DFT results

| Compound | Symmetry | Method | Computed energy band gap [eV] | experiment |
|---|---|---|---|---|
| MgZnO2 | Cmmm | HSE06 | 3.77 | Mg0.5Zn0.5O (alloy): band gap 4.5 eV (film, metastable solid solution) |